Simulation summary

Ti₂CoTe₄ (C2/m) was studied in DFT-r2SCAN, where its net magnetization equals 0.43 μB per atom. Within DFT-r2SCAN, SnMnSb (Fmmm) is found to have a net magnetization of 0.00 μB per atom. Within DFT-r2SCAN, RhSc₃Si₃ (Pnma) is found to have a photon-energy span of the hyperbolic band of 0.00 eV, a C* value in CIELAB colour space of 0.0, a color coordinate L* of 73.8, a red–green coordinate a* of 0.00, a CIE b* of 0.0 and a lowest plasma energy Ep over electric-field directions of 1.63 eV. Within DFT-r2SCAN, Mo₅Ta₃ (P4/mmm) is found to have a mass density of 12.91 g cm⁻³, an energy above the convex hull of competing phases of 0 meV atom⁻¹ and a density of states at the Fermi level of 0.50 per eV per atom. HgMg₃S₄ (P4̄3m) was studied in strained cells' levels (r2SCAN, without spin-orbit coupling), where its electron deformation potential equals 2.2 eV. Ba3SrMo4O16 (P1) was studied in r2SCAN+U, where its compression modulus equals 65 GPa. Within DFT-r2SCAN, strontium gallate (Pnma) is found to have a shear modulus μ of 89 GPa and a modulus of elasticity in tension of 228 GPa. Within DFT-r2SCAN, OsMn (P6̄m2) is found to have a shear modulus μ of 107 GPa and a modulus of elasticity in tension of 275 GPa. Within DFT-r2SCAN, Ti₃Ba₃O₈ (Cmcm) is found to have a largest local moment of 0.47 μB, a saturation magnetization of 0.11 T and a magnitude of the spin polarisation P at the Fermi energy of 81 %. Within DFT-r2SCAN, MoLuO₄ (P1̄) (temperature: 300) is found to have a lattice thermal conductivity along the most conductive direction at 300 K (BTE, r2SCAN) of 9.80 W m-1 K-1, an isotopically pure average lattice thermal conductivity at 300 K (r2SCAN, BTE) of 7.79 W m-1 K-1, a four-phonon (4ph) share of scattering among the phonons responsible for heat transport at 300 K from the Peierls–Boltzmann equation in r2SCAN of 3.8 %, a κ-weighted median phonon MFP (r2SCAN, BTE, 300 K) of 42.6 nm, a lattice thermal conductivity along the a axis at 300 K from the Boltzmann transport equation with r2SCAN of 8.38 W m-1 K-1 and a κph(300 K) parallel to b from the Peierls–Boltzmann equation at the r²SCAN level of 7.93 W m-1 K-1. A (010) slab of SnAg₂TeSe₂ (Cmc2₁) was studied in r2SCAN+rVV10 (remark: perhaps lowered by a distortion), where its specific surface energy equals 0.31 J m⁻². Within an optimally tuned hybrid with spin-orbit coupling, CsTh₂P₃O₁₂ (C2/c) is found to have a calculated energy band gap of 8.75 eV. Within Boltzmann equation in r2SCAN, Sc₂MnS₄ (Fd3̄m) (remark: without scattering by spins) is found to have a highest-to-lowest directional ratio of lattice thermal conductivity κl at 300 K obtained by solving the BTE with r2SCAN force constants of 1.00, a lattice thermal conductivity along the least conductive direction at 300 K (BTE, r2SCAN) of 8.96 W m-1 K-1 and an isotropic average of the lattice thermal conductivity tensor at 300 K (Boltzmann transport, r2SCAN meta-GGA) of 8.96 W m-1 K-1. Within DFT-r2SCAN, Fe5SiB2 (I4/mcm) is found to have a compression modulus of 205 GPa. ZnNa₄P₂ (R3̄m) was studied in r2SCAN+rVV10, where its lattice thermal conductivity along the a axis at 300 K from the Boltzmann transport equation with r2SCAN equals 2.77 W m-1 K-1, its κph(300 K) parallel to b from the Peierls–Boltzmann equation at the r²SCAN level equals 2.77 W m-1 K-1, its lattice thermal conductivity along [001] at 300 K obtained by solving the BTE with r2SCAN force constants equals 2.19 W m-1 K-1, its κ-weighted median phonon MFP (r2SCAN, BTE, 300 K) equals 16.2 nm, its isotopically pure average lattice thermal conductivity at 300 K (r2SCAN, BTE) equals 2.59 W m-1 K-1 and its four-phonon (4ph) share of scattering among the phonons responsible for heat transport at 300 K from the Peierls–Boltzmann equation in r2SCAN equals 9.0 %. magnesium zirconate (R3c) was studied in Boltzmann equation in r2SCAN, where its coherence fraction κC/(κP + κC) at 300 K from r2SCAN BTE calculations equals 3.54 %, its highest-to-lowest directional ratio of lattice thermal conductivity κl at 300 K obtained by solving the BTE with r2SCAN force constants equals 1.10, its lowest directional κL at 300 K (r2SCAN) equals 10.26 W m-1 K-1, its ⟨Γ/ω⟩ (phonon BTE, r2SCAN, 300 K) equals 1.51 % and its isotropic average of the lattice thermal conductivity tensor at 300 K (Boltzmann transport, r2SCAN meta-GGA) equals 10.59 W m-1 K-1. Within DFT-r2SCAN, BiAlCdTe (R3m) is found to have an atomic volume of 33.6 A^3/atom. Within DFT-r2SCAN, In₂Ti₃ (R3̄m) (remark: the magnetic order is undecided) is found to have a net magnetization of 0.00 μB per atom. Within DFT-r2SCAN, the (211) surface of Cs2VCl6 (Fm-3m) is found to have a specific surface energy of 0.16 J m⁻². NbTi₂Si₂ (P4/mbm) was studied in DFT-r2SCAN, where its compression modulus equals 167 GPa. CdHg₂MgTe₄ (I4̄) (temperature: 300) was studied in DFT-r2SCAN, where its lattice thermal conductivity along [001] at 300 K obtained by solving the BTE with r2SCAN force constants equals 0.76 W m-1 K-1. Within DFT-r2SCAN, the (10-13) surface of SrZn2Sb2 (P-3m1) is found to have a specific surface energy of 0.47 J m⁻². A (112̄0) slab of Ca₄SiO₆ (R3̄c) was studied in DFT-r2SCAN, where its specific surface energy equals 1.14 J m⁻². ZrCuSiAs-type ZnLaAsO was studied in DFT-r2SCAN, where its r2SCAN-calculated ε_inf equals 8.84.